DFT results

## BeCd3S2Se2 (Cmm2)
GGA-PBE results
remark: doubtful
hole mass (harmonic mean over directions): 0.732 m_e